First-principles data

| compound | space group | system | method | result |
|---|---|---|---|---|
| Mg5RhCu intermetallic | P4/mmm | on the lattice of Mg5RhAg | PET-OMAD-S (machine-learned potential) | elastic stiffness coefficient c44 32.72 GPa; Poisson's ratio (Voigt–Reuss–Hill average) 0.292; longitudinal acoustic velocity (polycrystalline average) 4.732 km s⁻¹; aggregate shear-wave velocity VS 2.563 km s⁻¹; θD from the mean sound velocity 316.9 K |
| Ir2ZnGa intermetallic | Fm-3m | - | vdW-DF-cx | elastic stiffness coefficient c44 125.4 GPa; Poisson's ratio (Voigt–Reuss–Hill average) 0.300; longitudinal acoustic velocity (polycrystalline average) 4.910 km s⁻¹; aggregate shear-wave velocity VS 2.623 km s⁻¹; θD from the mean sound velocity 364.0 K |
| Ni5BiIn9 | P31m | - | PET-OMat-S (machine-learned potential) | elastic stiffness coefficient c44 8.67 GPa; Poisson's ratio (Voigt–Reuss–Hill average) 0.400; longitudinal acoustic velocity (polycrystalline average) 3.262 km s⁻¹; aggregate shear-wave velocity VS 1.333 km s⁻¹; θD from the mean sound velocity 164.0 K |
| Cu2Ga2Sn intermetallic | P-3m1 | - | PET-OMat-S (machine-learned potential) | elastic stiffness coefficient c44 12.01 GPa; Poisson's ratio (Voigt–Reuss–Hill average) 0.425; longitudinal acoustic velocity (polycrystalline average) 3.395 km s⁻¹; aggregate shear-wave velocity VS 1.228 km s⁻¹; θD from the mean sound velocity 157.9 K |
| WPt4Ag3 | I4/mmm | - | PET-OMat-S (machine-learned potential) | elastic stiffness coefficient c44 68.34 GPa; Poisson's ratio (Voigt–Reuss–Hill average) 0.344; longitudinal acoustic velocity (polycrystalline average) 3.900 km s⁻¹; aggregate shear-wave velocity VS 1.900 km s⁻¹; θD from the mean sound velocity 250.5 K |
| V2CrMn intermetallic | Fm-3m | - | HSE06 | elastic stiffness coefficient c44 58.89 GPa; Poisson's ratio (Voigt–Reuss–Hill average) 0.337; longitudinal acoustic velocity (polycrystalline average) 7.235 km s⁻¹; aggregate shear-wave velocity VS 3.588 km s⁻¹; θD from the mean sound velocity 528.9 K |
| Li3MgMo2Pd18 intermetallic | I4mm | - | SevenNet-0 (machine-learned potential) | elastic stiffness coefficient c44 49.95 GPa; Poisson's ratio (Voigt–Reuss–Hill average) 0.376; longitudinal acoustic velocity (polycrystalline average) 4.289 km s⁻¹; aggregate shear-wave velocity VS 1.914 km s⁻¹; θD from the mean sound velocity 259.8 K |
| Fe8Cd | I4/mmm | - | PET-OMat-S (machine-learned potential) | elastic stiffness coefficient c44 88.08 GPa; Poisson's ratio (Voigt–Reuss–Hill average) 0.302; longitudinal acoustic velocity (polycrystalline average) 4.964 km s⁻¹; aggregate shear-wave velocity VS 2.643 km s⁻¹; θD from the mean sound velocity 378.6 K |
| Pd3CuSn2Sb6 (palladium copper tin antimonide) | R-3 | - | MACE-MPA-0 (machine-learned potential) | elastic stiffness coefficient c44 15.73 GPa; Poisson's ratio (Voigt–Reuss–Hill average) 0.401; longitudinal acoustic velocity (polycrystalline average) 3.374 km s⁻¹; aggregate shear-wave velocity VS 1.371 km s⁻¹; θD from the mean sound velocity 161.3 K |
| LiHfIrGe | F-43m | - | HSE06 | elastic stiffness coefficient c44 118.6 GPa; Poisson's ratio (Voigt–Reuss–Hill average) 0.285; longitudinal acoustic velocity (polycrystalline average) 4.740 km s⁻¹; aggregate shear-wave velocity VS 2.599 km s⁻¹; θD from the mean sound velocity 350.6 K |
| TiMoCu4Ag2 intermetallic | P-4m2 | - | SevenNet-0 (machine-learned potential) | elastic stiffness coefficient c44 36.00 GPa; Poisson's ratio (Voigt–Reuss–Hill average) 0.363; longitudinal acoustic velocity (polycrystalline average) 4.408 km s⁻¹; aggregate shear-wave velocity VS 2.046 km s⁻¹; θD from the mean sound velocity 281.2 K |
| KRhSe2 | R-3m | - | PET-OMAD-S (machine-learned potential) | elastic stiffness coefficient c44 27.45 GPa; Poisson's ratio (Voigt–Reuss–Hill average) 0.294; longitudinal acoustic velocity (polycrystalline average) 3.991 km s⁻¹; aggregate shear-wave velocity VS 2.157 km s⁻¹; θD from the mean sound velocity 255.3 K |
| Ba4MgIn3 | R-3m | - | PET-OMat-S (machine-learned potential) | elastic stiffness coefficient c44 9.44 GPa; Poisson's ratio (Voigt–Reuss–Hill average) 0.281; longitudinal acoustic velocity (polycrystalline average) 2.760 km s⁻¹; aggregate shear-wave velocity VS 1.524 km s⁻¹; θD from the mean sound velocity 148.3 K |
| GeBi2Se4 | R-3m | - | PET-OMat-S (machine-learned potential) | elastic stiffness coefficient c44 8.39 GPa; Poisson's ratio (Voigt–Reuss–Hill average) 0.367; longitudinal acoustic velocity (polycrystalline average) 2.674 km s⁻¹; aggregate shear-wave velocity VS 1.227 km s⁻¹; θD from the mean sound velocity 138.2 K |
| W2Ru intermetallic | P-3m1 | - | MACE-MPA-0 (machine-learned potential) | elastic stiffness coefficient c44 55.91 GPa; Poisson's ratio (Voigt–Reuss–Hill average) 0.393; longitudinal acoustic velocity (polycrystalline average) 4.760 km s⁻¹; aggregate shear-wave velocity VS 1.998 km s⁻¹; θD from the mean sound velocity 271.0 K |
| RbLiTiF6 (rubidium lithium titanium fluoride) | P312 | - | PET-MAD-S 1.6 (machine-learned potential) | elastic stiffness coefficient c44 15.26 GPa; Poisson's ratio (Voigt–Reuss–Hill average) 0.300; longitudinal acoustic velocity (polycrystalline average) 4.019 km s⁻¹; aggregate shear-wave velocity VS 2.147 km s⁻¹; θD from the mean sound velocity 284.4 K |
| Cd7SSe4Te2 | R-3m | - | MACE-MPA-0 (machine-learned potential) | elastic stiffness coefficient c44 23.68 GPa; Poisson's ratio (Voigt–Reuss–Hill average) 0.318; longitudinal acoustic velocity (polycrystalline average) 3.452 km s⁻¹; aggregate shear-wave velocity VS 1.784 km s⁻¹; θD from the mean sound velocity 204.2 K |
| BaNbAs2 (barium niobium arsenide) | P6_3/mmc | - | SevenNet-l3i5 (machine-learned potential) | elastic stiffness coefficient c44 43.98 GPa; Poisson's ratio (Voigt–Reuss–Hill average) 0.327; longitudinal acoustic velocity (polycrystalline average) 3.944 km s⁻¹; aggregate shear-wave velocity VS 1.998 km s⁻¹; θD from the mean sound velocity 226.0 K |
| AgIn5 intermetallic | I4/mcm | - | SevenNet-l3i5 (machine-learned potential) | elastic stiffness coefficient c44 3.06 GPa; Poisson's ratio (Voigt–Reuss–Hill average) 0.448; longitudinal acoustic velocity (polycrystalline average) 2.445 km s⁻¹; aggregate shear-wave velocity VS 0.751 km s⁻¹; θD from the mean sound velocity 85.83 K |
| MoCoCu2 intermetallic | P4/mmm | - | MACE-MPA-0 (machine-learned potential) | elastic stiffness coefficient c44 84.09 GPa; Poisson's ratio (Voigt–Reuss–Hill average) 0.362; longitudinal acoustic velocity (polycrystalline average) 5.390 km s⁻¹; aggregate shear-wave velocity VS 2.508 km s⁻¹; θD from the mean sound velocity 360.3 K |
| ZrNbO4 (zirconium niobium oxide) | I-4m2 | - | SevenNet-l3i5 (machine-learned potential) | elastic stiffness coefficient c44 21.51 GPa; Poisson's ratio (Voigt–Reuss–Hill average) 0.431; longitudinal acoustic velocity (polycrystalline average) 6.481 km s⁻¹; aggregate shear-wave velocity VS 2.259 km s⁻¹; θD from the mean sound velocity 315.1 K |
| GaBP2 | P3m1 | - | PBEsol | elastic stiffness coefficient c44 62.00 GPa; Poisson's ratio (Voigt–Reuss–Hill average) 0.232; empirical Vickers hardness estimate 10.80 GPa; longitudinal acoustic velocity (polycrystalline average) 7.349 km s⁻¹; aggregate shear-wave velocity VS 4.340 km s⁻¹; θD from the mean sound velocity 573.3 K |
| Zr7C3N4 | R-3m | - | PET-MAD-S 1.6 (machine-learned potential) | elastic stiffness coefficient c44 167.1 GPa; Poisson's ratio (Voigt–Reuss–Hill average) 0.220; longitudinal acoustic velocity (polycrystalline average) 7.748 km s⁻¹; aggregate shear-wave velocity VS 4.644 km s⁻¹; θD from the mean sound velocity 657.6 K |
| LiIrS2 (lithium iridium sulfide) | P-3m1 | - | MACE-MPA-0+D3(BJ) (machine-learned potential) | elastic stiffness coefficient c44 37.35 GPa; Poisson's ratio (Voigt–Reuss–Hill average) 0.249; longitudinal acoustic velocity (polycrystalline average) 4.240 km s⁻¹; aggregate shear-wave velocity VS 2.452 km s⁻¹; θD from the mean sound velocity 325.3 K |